DFT results

Crystal; Symmetry; Case; Method; Remark; Result; experiment
Pt3ZnO6; Cmmm; +1.5% uniaxial strain along [100], other dimensions held; r²SCAN; -; CBM effective mass 0.63 m_e; -
hexagonal-diamond Ge; P63/mmc; -; HSE; -; calculated electronic band gap 0.4 eV; -
hexagonal AlGaInN3; P63mc; -; GGA-PBEsol; without LO-TO splitting; highest optical phonon frequency at Γ 773 cm-1; -
monoclinic CrMo2W3N6; C2/m; +2.4% biaxial strain in (001), no Poisson relaxation; r²SCAN+rVV10; -; magnetization M 0.2 μ_B/atom; -
rhombohedral FeRuBi2O6; R3; -; GGA-PBE; doubtful: it includes the strain energy of another functional's geometry; formation enthalpy -1.0 eV atom⁻¹; -
hexagonal OsNa2Se4; P-62m; -; r²SCAN+rVV10; -; density of states N(E) averaged over approximately EF ± 0.4 eV 0.698 states/eV per atom; -
trigonal Zn2HgTe3; P3m1; -; mBJ; -; calculated lowest direct bandgap 1.215 eV; -
Mn3ZnN; Pm-3m; -; r²SCAN; -; "density of states N(E) averaged over approximately EF ± 0.2 eV 0.349 states/eV per atom; DOS spin polarization near EF -56.18 %; largest single-site spin moment (m_max) 3.478 Bohr magnetons"; ordered moment = 0.617 μB (cubic, for Mn, 4.2 K, Mn I site)
rhombohedral AlVO3; R3c; magnetic moments reversed on every other (0001) plane; GGA-PBE; -; "density 4.390 g/cm^3; average nearest-neighbor distance 1.901 angstrom"; -
trigonal MgBaRb2P2O8; P-3m1; -; GGA-PBEsol; -; "average ε∞ 3.003; zero-frequency electronic refractive index (directional average) 1.733; double refraction (ne − no) -0.001; lowest optical phonon frequency at Γ (imaginary shown as negative) 13.49 cm-1"; -
trigonal SnGe2Se3; P-3m1; under biaxial strain of +1% in the (0001) plane; MACE-MPA-0 (machine-learned potential); -; cell volume per atom 24 Å3/atom; -
FeYAsS; P4/nmm; spins alternating (110) planes; SCAN; -; "density of states N(E) averaged over approximately EF ± 0.4 eV 0.232 states/eV per atom; largest single-site spin moment (m_max) 2.741 Bohr magnetons"; -
monoclinic SnZnCs6S6; Cm; under biaxial strain of -2.4% in the (100) plane; GGA-PBEsol; -; "lattice parameter along the a axis 9.307 angstrom; lattice parameter b 13.35 angstrom; unit-cell edge length c 7.980 angstrom; density 4.043 g/cm^3; average nearest-neighbor distance 2.768 angstrom; shortest Sn nearest-neighbour distance 2.379 angstrom"; -
tetragonal RbN2; I4/mmm; under biaxial strain of +0.75% in the (100) plane; GGA-PBEsol; -; "unit-cell edge length c 6.887 angstrom; density 2.988 g/cm^3; average nearest-neighbor distance 1.735 angstrom; shortest N nearest-neighbour distance 1.175 angstrom; longest N bond length in the first coordination shell 1.175 angstrom; ε⊥ (normal to the (100) plane) -0.904 %"; -
monoclinic ordered BiSbSe1.5Te1.5; Cm; under biaxial strain of -3% in the (001) plane; PBE+D3(BJ); -; "E(ε) − E(0) 10.88 meV/atom; average of the two in-plane principal stresses (tension taken as positive) -2.011 GPa"; -
monoclinic ordered Ge0.25Si0.75; Cm; -2% strain applied along the [001] axis; Tersoff (force field); -; cell volume per atom 22 Å3/atom; -